First-principles data

Task: estimate the GW (G₀W₀@r2SCAN) result for ordered Ga0.2Al0.8N (#87) (uniaxial strain ε = +1.5% along [001]).
Answer: theoretical band gap 5.02 eV